DFT results

Ti2N in P42/mnm, Cl trapped at a vacancy of Ti, Cl next to 5 Ti and 4 N / r2SCAN / minimum Cl-Ti distance 2.37 Å / minimum Cl-N distance 2.50 Å / off-center displacement of Cl from the vacancy at the nearest ideal Ti site 1.35 Å